Calculated properties

Q: What does PET-OMAD-S (machine-learned potential) give for Ti3CN2 in Immm?
A: The modulus of rigidity (Hill average) is 184.8 GPa, the VRH Young's modulus is 452.6 GPa, the highest Γ-point phonon frequency of the simulation cell is 688.5 cm⁻¹, the mixing energy relative to TiN and TiC in the Fm-3m structure is -46.77 meV atom⁻¹, the Poisson's ratio (Voigt–Reuss–Hill average) is 0.224 and the polycrystalline longitudinal sound velocity is 9.841 km/s.

Task: estimate the DFT-PBE result for ordered Na0.75Li0.25Cl in P-43m.
Answer: theoretical band gap 4.98 eV

Task: estimate the DFT-PBEsol result for NbVN2 in P3m1.
Answer: formation energy per atom -0.95 eV per atom

Task: estimate the DFT (LDA) result for the (010) face of CaSn intermetallic in Cmcm (11.5 Å thick film).
Answer: workfunction 2.76 eV